Simulation summary

ordered GaAs$_{0.25}$P$_{0.75}$ in P$\bar{4}$3m, No. 215 by PBE (remark: doubtful) => average electronic part of the relative permittivity 11.49, isotropically averaged refractive index n(λ → ∞) 3.390
NaLiTa$_{2}$O$_{6}$ in R3, No. 146 by PBE => m$_{h}$* (harmonic average over directions) 2.678 mₑ
Cu$_{2}$GaAlO$_{4}$ in P$\bar{3}$m1, No. 164 by WC (remark: doubtful) => m$_{h}$* (harmonic average over directions) 4.359 mₑ
ordered Ga$_{2}$Se$_{1.5}$Te$_{1.5}$, two-dimensional (2D) nanosheet by PBE (remark: doubtful) => ionization energy 4.93 eV
Ag$_{3}$MnFe$_{2}$O$_{6}$ in P$\bar{3}$m1, No. 164 by PBE+U => unit-cell parameter a 3.093 Å, c 18.74 Å
Ga$_{3}$AlN$_{2}$AsP in Cm, No. 8 by LDA (remark: doubtful) => DOS near E$_{F}$ (about ±0.2 eV) 0.093 states/eV per atom
AuZn in Pm-3m, on the lattice of MnZn by PBEsol => calculated E$_{g}$ 0.00 eV [observed: unstrained AuZn (CsCl type, Pm-3m): band gap = 0 eV (a metal, no gap)]
TaTiAl$_{10}$ in P312, No. 149 by PET-OMat-S (machine-learned potential) (remark: without LO-TO splitting) => highest Γ-point phonon frequency 347 cm⁻¹
WRuIr$_{2}$O$_{8}$ in Pmmm, No. 47 by PBE => mean atomic volume 11.1 Å^3/atom
monoclinic Fe2NiPtB4 in Pm by PBEsol => magnetization M 0.04 Bohr magnetons per atom
rock-salt cerium monosulfide by PBE => Fermi velocity averaged over the Fermi surface 1.227 10⁵ m/s, polycrystalline shear modulus in the Voigt-Reuss-Hill approximation 52.00 GPa, Hill-averaged Young's modulus 129.9 GPa, elastic stiffness constant C$_{11}$ 231.9 GPa, elastic stiffness constant C$_{12}$ 13.73 GPa, elastic stiffness constant C$_{44}$ 30.06 GPa
Ge$_{3}$Si$_{2}$C in I$\bar{4}$m2, No. 119 by LDA => polycrystalline shear modulus in the Voigt-Reuss-Hill approximation 66.94 GPa, Hill-averaged Young's modulus 165.2 GPa, elastic stiffness constant C$_{11}$ 192.0 GPa, elastic stiffness constant C$_{12}$ 46.92 GPa, elastic stiffness constant C$_{13}$ 68.21 GPa, elastic stiffness constant C$_{33}$ 180.5 GPa